Computed values

Pb2Ti3O8 [C2/m], (110) surface, 16.0 Å film
functional: LDA+U
remark: doubtful: it includes the strain energy of another functional's geometry
E_surf: 0.87 J m-2

tetragonal Y2MnAsO8(100) [I-4m2, #119], film thickness 3.5 Å
functional: r²SCAN
E_surf: 0.73 J m-2